Simulation summary

formula	space group	case	theory	remark	result
SrZn2GaGe	Fmm2	-	PET-OMAD-S (machine-learned potential)	-	volume 20 Å³ per atom
In$_2$Al$_2$BAs$_4$P	Cm	-	PET-OMat-S+D3(BJ) (machine-learned potential)	-	shear modulus (Hill average) 33.75 GPa; Young's modulus (Hill average) 87.54 GPa; highest zone-centre vibration of the computed cell 598.1 cm⁻¹; energy of mixing from In2Al2BP5 and In2Al2BAs5 in the Cm structure 23.72 meV/atom; Poisson's ratio (Hill average) 0.297; Vickers hardness (empirical estimate) 5.097 GPa
HfMoN2	Pnma	(010) surface, 6.0 Å film	rev-vdW-DF2	-	density of states within about 0.2 eV of the Fermi level 0.446 states/eV per atom
(100) Ba$_2$AuSe surface	Pmmn	9.1 Å thick film	HSEsol	-	theoretical band gap 0.0 eV
Ti3Mo2	R-3m	(0001) surface, 4.6 Å film	r2SCAN meta-GGA	-	mean distance to the nearest neighbour 2.434 Å; distance between the film's outermost nuclei 3.224 Å; shortest distance between two atoms 2.367 Å
Ca5Mg4Y	P4/mmm	(101) surface, 7.6 Å film	HSE12s	-	density of states within about 0.2 eV of the Fermi level 0.979 states/eV per atom
MgRuIn2	Cmcm	-	r²SCAN+rVV10	-	density of states within about 0.2 eV of the Fermi level 0.277 states/eV per atom
WRh$_3$	P6$_3$/mmc	tungsten-site hafnium, sublattice concentration 1/6	r²SCAN+SOC	doubtful: it includes the strain energy of another functional's geometry	substitution energy -2.2 eV
Y4IrIn	F-43m	Pd substituting for Ir, 1 in 4	HSE06 hybrid DFT	-	substitution energy 0.1 eV
TaIr	Pmma	tantalum-site copper (site 2 of 2), sublattice concentration 1/12	HSE06 hybrid DFT	doubtful: this method may have relaxed the cell to another structure than the given one	substitution energy 1.0 eV
(100) CsNaPo surface	P4/nmm	5.4 Å thick film	HSE06 hybrid DFT	-	theoretical smallest direct gap 2.031 eV
(110) WPt$_5$Zn$_4$ surface	P4/mmm	3.9 Å thick film	HSE06 hybrid DFT	-	work function 4.8 eV